Ta2Co5NiAl4 (space group I4/mmm) by TM → computed energy gap 0.0 eV
Mn2Au3Al (space group P4mm) by HSE06 → computed energy gap 0.0 eV
HfTi2C2N (space group P3m1), (11-20) face, slab thickness = 7.8 Å by HSE06 → computed energy gap 0.0 eV
L12 MnPd3 by HSE06 → computed energy gap 0.0 eV
Fe3Pt2Pd, (101) film, about 10 Å thick ({301} on the underlying tetragonal axes), with Ag for the outermost Pt by HSE06 → computed energy gap 0.0 eV
PtPd4Bi, (010) film, about 8 Å thick (on the ordered crystal's own axes), with Ni for the outermost Pd by HSE12 → computed energy gap 0.0 eV
CuGa2AsTe2 (space group I-4m2), (100) surface, 6.2 Å film by WC → computed energy gap 0.0 eV
MgBe2N2 (space group P-3m1) by HSE06 → computed energy gap 5.4 eV
TaNbMo2Co10Al2 (space group Imm2) by HSE06 → computed energy gap 0.0 eV
Ti4NiAl7 (space group Immm), (001) surface, 6.0 Å film by HSE06 → computed energy gap 0.0 eV
ordered AgCl0.5Br0.5 (space group Fmm2) by HSE06 → computed energy gap 2.7 eV
Co2Al3 (space group R-3m), (10-11) face, slab thickness = 7.1 Å by PBEsol → computed energy gap 0.0 eV